Calculated properties

Calculations on MoOCl4 adsorbed on a full inhibitor layer of (dimethylamino)trimethylsilane (bound by SiMe3(NMe2) → SiC5H14N* + ½ H2; 2.0 per nm²), less one molecule per cell, on clean Mo(110) (cell footprint 1.54 nm²) with r2SCAN+rVV10 yield a shortest distance from the molecule's O to the surface's Mo of 2.10 Å, a shortest distance from the molecule's Mo to the surface's Mo of 2.81 Å, a height of the precursor's Mo above the undisturbed layer's top heavy atom of -2.8 Å and a net Bader charge of the adsorbed molecule of -2.67 e.